Computed values

Compound & Symmetry & System & Theory & Remark & Result \\
\hline
LiGaSiO4(210) surface & Pna21 & terminated by O over GaO, from the bulk band edges & HSE & - & electron affinity 2.21 eV \\
BaCaCrF7 & P2/c & (010) surface, ending in half a plane of F over 2 F & r²SCAN+U & - & E − E_VBM of occupied surface states 0.56 eV; lowest empty surface level below the bottom of the conduction band 0.20 eV; average surface stress (f_xx + f_yy)/2 (positive in tension) 0.5 N/m \\
AsTeS3(011) surface & P21/c & terminated by S over Te & r²SCAN+rVV10 & - & vacuum work function 5.26 eV \\
In4Sn3O12 & P1 & Sb atom occupying a Sn lattice site (SbSn), at (0.4, 0.69, 0.86), Wyckoff 1a & r²SCAN with HSE06 band edges & further charges may be stable; Its formation energy is below zero at every Fermi level, so either the crystal takes up this defect in bulk, or a competing phase that would limit it isn't listed & trap level E_t − E_v (0/+) 2.74 eV; trap depth E_c − E_t (0/+) 0.01 eV \\